DFT (r2SCAN) predicts that Pb7SnS6Se2 (P2/m) has a calculated bandgap energy of 0.38 eV.

DFT (r2SCAN) gives Co3Si (P63/mmc) (under uniaxial strain of +2% in the [0001] direction) a calculated bandgap energy of 0.00 eV. When unstrained Co3Si (phase not stated) is measured, the band gap is 0 eV (metallic, no gap).

PBEsol+D3(BJ) gives Cd2Zn4S5Se (P3m1) a calculated bandgap energy of 0.54 eV.

hybrid DFT (HSE06) predicts that Co4PdFe (Cm) has a calculated bandgap energy of 0.00 eV.